First-principles data

wurtzite GaN with Sc on 8.33% of the cation sites ((0001) film at -1% biaxial strain, one quasi-random Ga44Sc4N48 cell, uniform polarization reversal through the layered hexagonal structure) was studied in HSE06 on r²SCAN+rVV10 geometries, where its calculated bandgap energy (at the transition state) equals 3.46 eV. Within transition-state theory on PBE0-D3(BJ), the gas-phase reaction Se(tBu)2 → SeH(tBu) + Me2C=CH2 (remark: not checked against measurements) is found to have a log10 k∞ (s⁻¹) at 200 °C of -8.0, a log10 k∞ (s⁻¹) at 300 °C of -4.1 and a log10 k∞ (s⁻¹) at 400 °C of -1.3.